4H-silicon carbide in P6$_{3}$mc, Sc–C complex (Sc$_\text{Si}$–C$_\text{i}$), 4H polytype, charge 0, spin 1/2, on the quasi-cubic site of Si, about Cs symmetry, nucleus: C with 4 Si at 1.86 to 1.91 Å, 3.49 Å from the atom with the most spin | PBEsol on HSE06 geometries | isotropic ¹³C hyperfine coupling constant: 6.80 MHz | ¹³C anisotropic hyperfine parameter b (A∥ = a + 2b): 1.88 MHz | spin-up minus spin-down electron count in the atom's Voronoi cell: 0.017 electrons
cubic diamond (carbon), Sn–vacancy complex (SnC–VC), charge +1, spin 1/2, about C2h symmetry, nucleus: C with 4 C at 1.51 to 1.56 Å, 1.51 Å from the atom with the most spin, mean of 4 alike | r2SCAN on HSE06 geometries (remark: in a test radical the isotropic part was over 25% off the all-electron value) | isotropic ¹³C hyperfine coupling constant: -8.34 MHz | ¹³C anisotropic hyperfine parameter b (A∥ = a + 2b): 1.62 MHz